With EAM (force field), we obtain for tetragonal intermetallic Pt<sub>2</sub>AgAu<sub>5</sub> [No. 139] (uniaxially strained by -2% along [110]) a minimum optical phonon frequency ω<sub>min</sub> at the Γ point (imaginary modes negative) of 45.97 cm-1.
Calculations on tetragonal ordered Ta<sub>0.25</sub>Nb<sub>0.75</sub> [No. 129] with SevenNet-0 (machine-learned potential) yield a minimum optical phonon frequency ω<sub>min</sub> at the Γ point (imaginary modes negative) of 29.92 cm-1.
With PET-OMat-S (machine-learned potential), we obtain for tetragonal intermetallic Sc<sub>2</sub>NbZn [No. 123] (-1.2% (100) biaxial strain) a minimum optical phonon frequency ω<sub>min</sub> at the Γ point (imaginary modes negative) of 120.0 cm-1.
Calculations on monoclinic ordered Zn<sub>0.5</sub>Cd<sub>0.5</sub>Se [No. 8] (under 1 GPa pressure) with DFT-PBEsol yield a minimum optical phonon frequency ω<sub>min</sub> at the Γ point (imaginary modes negative) of 34.42 cm-1.